In experiments on PdTe2 (P-3m1), the formation enthalpy is -75.75 kJ/mol (298.15 K, solution calorimetry). We ran PET-OMat-S (machine-learned potential) on PdTe$_2$ [Pa$\bar{3}$, #205] and found that its formation energy per atom is -0.3 eV/atom. When the (010) facet of TiSiN$_2$O [Cc, #9] (11.6 Å film) is calculated with HSE, the VBM depth below vacuum is 5.9 eV. When In$_3$AlGa$_2$S$_3$Se$_3$ [Cm, #8] is calculated with PET-MAD-S 1.6+D3(BJ) (machine-learned potential), the cell volume per atom is 25 Å3/atom. We ran DFT-LDA on the (010) facet of CaSn [Cmcm, #63] (22.6 Å film) and found that its E$_{vac}$ − E$_F$ is 2.7 eV.